Simulation summary

According to HSE, the F-Ca pair (F_O–Ca_Y) in bixbyite yttrium(III) oxide (charge -1, spin 1/2, on the Y site with 6 O at a mean 2.28 Å, about C1 symmetry, nucleus: Y with 5 O at 2.22 to 2.33 Å and 1 F at 2.42 Å, 4.0 Å from the atom with the most spin) (remark: hardly checked against measurements for such a metal; the orbital term is left out, and may be large; the isotropic part lacks core polarization) has an isotropic ⁸⁹Y hyperfine coupling a of -32.9 MHz and an axial ⁸⁹Y hyperfine coupling b (A∥ = a + 2b) of -3.45 MHz.